[GGA-PBEsol] HoPO4 [I41/amd], (110) surface, 4.9 Å film: net magnetization = 0.67 μB per atom
[r²SCAN] rhombohedral Fe4Ni3 [R3m]: net magnetization = 1.91 μB per atom
[r²SCAN+rVV10] rhombohedral NiGeO3(0001) slab [R-3], 13.6 Å thick film: net magnetization = 0.40 μB per atom
[LDA] tetragonal Ir2CoZn(100) slab [I-4m2], 5.5 Å thick film: net magnetization = 0.36 μB per atom
[r²SCAN+SOC] cubic TiFeCoGa(110) slab [F-43m], 4.1 Å thick film (remark: doubtful): net magnetization = 0.42 μB per atom
[LDA] monoclinic Hf2ZrV2Se10 [C2/m], 2D slab, 1-layer: net magnetization = 0.15 μB per atom
[HSE] Ir2Co [I4/mmm], (101) surface, 10.3 Å film: net magnetization = 0.85 μB per atom
[LDA] tetragonal FeCoSn2 [P4/mmm]: net magnetization = 0.34 μB per atom
[PBEsol+SOC] trigonal TiMn2O6 [P-31m] (remark: not the ground state): net magnetization = 0.67 μB per atom
[HISS] Zr2MnRh [P4/mmm], (110) surface, 9.0 Å film: net magnetization = 0.62 μB per atom
[optPBE-vdW] LaCrCl6 [Fm-3m]: net magnetization = 0.38 μB per atom
[GGA-PBEsol] monoclinic CaMnF6(100) slab [C2/m], 11.7 Å thick film: net magnetization = 0.38 μB per atom
[MS1] monoclinic Fe3Si4(010) slab [C2/m], 7.2 Å thick film: net magnetization = 0.83 μB per atom
[r²SCAN] NbRh, thin film exposing the (001) face, thickness ~11 Å, V replacing the outermost Nb atoms: net magnetization = 0.42 μB per atom
[GGA-PBEsol] rhombohedral KTlInTiCl6 [R3]: net magnetization = 0.10 μB per atom
[r²SCAN] cubic NaRhF6(001) slab [Fm-3m], 4.2 Å thick film: net magnetization = 0.25 μB per atom